DFT results

According to r2SCAN+rVV10 shifted to the HSE06 gap, monoclinic Ag2SiSe3 in Cc, monoclinic has a calculated excess of the optical onset over the energy gap of 0.32 eV, a direct absorption edge (α = 10 μm⁻¹) of 2.94 eV, a direct absorption coefficient at 589 nm of 0.00 per μm and a theoretical maximum power conversion efficiency of a 0.5 μm thick solar cell from direct absorption of 13.7 %.